DFT results

compound & space group & system & functional & result \\
\hline
ordered InP$_{0.5}$As$_{0.25}$Sb$_{0.25}$ & #82 & - & r2SCAN+D3(BJ)-ATM & computed widest gap near the Fermi level 0.467 eV; computed gap between filled and empty levels 0.467 eV \\
Lu$_{3}$ScHfN$_{4}$ & #8 & - & DFT (r2SCAN) & mean distance from Sc to its 5 nearest neighbours 2.317 Å; mean distance from Lu to its 5 nearest neighbours 2.344 Å \\
Cr$_{2}$GaC MAX phase & - & Cr-site Y, 1 in every 16 substituted & PBEsol+DMFT & largest lasting moment of a d shell in the paramagnet 0.817 μB; largest instantaneous moment of a d shell 2.124 μB \\
Cd$_{6}$SSe$_{5}$ & #157 & neutral missing Se atom (site 2 of 2), supercell size: 36 atoms & hybrid DFT (HSE06) & computed widest gap near the Fermi level 1.909 eV; computed gap between filled and empty levels 1.909 eV \\